At the r²SCAN level, CuRhZr$_4$ [#65] (cell parameters taken from Ti$_4$RhCu) shows a N(E) within ~0.2 eV of E$_F$ of 0.392 states/eV per atom.
At the HSEsol level, O$_6$Sb$_2$Sn [#15] shows a calculated bandgap of 0.35 eV.
According to DFT-LDA, Ge$_3$STe$_5$ [#156] (cell parameters taken from Zr$_3$STe$_5$) has a N(E) within ~0.2 eV of E$_F$ of 0.612 states/eV per atom.
At the PBEsol+DMFT level, C$_2$SSiV$_4$ [#187] (cell parameters taken from Ti$_4$SiC$_2$S) shows a largest persistent d-electron local moment in the paramagnet of 0.263 Bohr magnetons, a largest instantaneous d-shell magnetic moment of 1.835 Bohr magnetons and a quasiparticle mass enhancement of 1.279.